{"formula": "Mo₄S₅SeTe₂", "sg": "Cm, #8", "case": "two-dimensional crystal, 2 layers", "xc": "GLLB-SC", "theoretical smallest direct gap [eV]": 0.982}
{"formula": "thortveitite-type In2Ge2O7", "sg": "C2/m", "case": "(110) surface, 10.6 Å film", "xc": "SevenNet-l3i5 (machine-learned potential)", "surface energy [J/m²]": 0.74}
{"formula": "ZnMg₃Si₄N₈", "sg": "P1, #1", "xc": "PET-OMAD-S (machine-learned potential)", "formation energy [eV per atom]": -1.21}
{"formula": "zinc-blende indium(III) nitride(110) surface", "case": "8.9 Å film", "xc": "TPSS", "remark": "doubtful: it includes the strain energy of another functional's geometry", "surface energy [J/m²]": 1.35}
{"formula": "manganese metal(001) surface", "sg": "Fm3̄m, #225", "case": "10.5 Å film", "xc": "DFT (LDA)", "remark": "doubtful", "work function [eV]": 4.97, "experiment": "Mn (I-43m): work function 3.76 eV (photoelectric)"}
{"formula": "BeGeCTe", "sg": "I2₁2₁2₁, #24", "case": "under +3% of biaxial strain in the (010) plane (on the ordered crystal's own axes)", "xc": "DFT-PBEsol", "remark": "doubtful: the average over energy may be far from the value at the Fermi level itself, and can even change the other way", "density of states within about 0.4 eV of the Fermi level [states/eV per atom]": 0.190}
{"formula": "SnFe₃(110) surface", "sg": "Fm3̄m, #225", "case": "8.4 Å film", "xc": "rev-vdW-DF2", "net magnetic moment [μB per atom]": 1.73}
{"formula": "WNbTe₄", "sg": "Cm, #8", "case": "two-dimensional crystal, 2 layers", "xc": "rVV10", "mean distance to the nearest neighbour [Å]": 2.778, "height between the outermost atoms [Å]": 10.88, "mean spacing of the layers [Å]": 7.019}
{"formula": "MoWSi₄", "case": "thin (100)-oriented layer, about 8 Å thick ({001} on the underlying tetragonal axes), with As for the outermost Si", "xc": "optB86b-vdW", "work function [eV]": 4.94}
{"formula": "MoW₂(010) surface", "sg": "Fmmm, #69", "case": "4.5 Å film", "xc": "DFT-PBE", "density of states within about 0.2 eV of the Fermi level [states/eV per atom]": 0.989}
{"formula": "SiC₃", "sg": "Imm2, #44", "xc": "DFT-PBEsol", "shear modulus (Hill average) [GPa]": 261.4, "Young's modulus (Hill average) [GPa]": 601.5, "energy of mixing from Si and C in the P63/mmc structure [meV/atom]": 327.0, "Poisson's ratio (Hill average)": 0.151, "Vickers hardness (empirical estimate) [GPa]": 39.47, "longitudinal speed of sound in a polycrystal [km/s]": 13.87}
{"formula": "AuRu₇", "sg": "C2/m, #12", "case": "close pair", "xc": "DFT-PBEsol", "shortest distance between the two Au atoms [Å]": 2.739}